{"formula": "C7H5BrN2S", "sg": "P-1, no. 2", "xc": "r2SCAN+rVV10", "enthalpy of formation [eV/atom]": 0.09}
{"formula": "C6H15N3OP2", "sg": "P-3, no. 147", "xc": "r2SCAN+rVV10", "enthalpy of formation [eV/atom]": -0.21}
{"formula": "Br3K4O2", "sg": "C2/c, no. 15", "xc": "r2SCAN+rVV10", "enthalpy of formation [eV/atom]": -1.60}
{"formula": "AlAu8Ge2", "sg": "Immm, no. 71", "xc": "r²SCAN", "enthalpy of formation [eV/atom]": 0.01}
{"formula": "La6FeIn2", "sg": "P-62m", "xc": "r²SCAN", "enthalpy of formation [eV/atom]": -0.28}
{"formula": "Ag5Ba6In", "sg": "Immm, no. 71", "xc": "r²SCAN", "enthalpy of formation [eV/atom]": -0.28}
{"formula": "CoGaIr2", "sg": "Fm-3m, no. 225", "xc": "r²SCAN", "enthalpy of formation [eV/atom]": -0.19}
{"formula": "LaScGe", "sg": "P4/nmm", "xc": "r²SCAN", "enthalpy of formation [eV/atom]": -0.82}
{"formula": "Na2CrIr2S6", "sg": "C2/m", "xc": "r²SCAN", "enthalpy of formation [eV/atom]": -0.85}
{"formula": "Br6CeY", "sg": "C2/m, no. 12", "xc": "r2SCAN+rVV10", "enthalpy of formation [eV/atom]": -2.09}
{"formula": "IrLaZn", "sg": "Pnma, no. 62", "xc": "r²SCAN", "enthalpy of formation [eV/atom]": -0.67}
{"formula": "In3PtZr12", "sg": "P4/mmm, no. 123", "xc": "r²SCAN", "enthalpy of formation [eV/atom]": -0.33}
{"formula": "CaMgPtGa", "sg": "Amm2", "xc": "r²SCAN", "enthalpy of formation [eV/atom]": -0.78}
{"formula": "AgBr6CrNa2", "sg": "R3, no. 146", "xc": "r2SCAN+U+rVV10", "enthalpy of formation [eV/atom]": -1.16}
{"formula": "ClH2O6RbSe2Zn", "sg": "P2/c, no. 13", "xc": "r²SCAN", "enthalpy of formation [eV/atom]": -1.23}
{"formula": "Co4Ge3La2P", "sg": "P4mm, no. 99", "xc": "r²SCAN", "enthalpy of formation [eV/atom]": -0.65}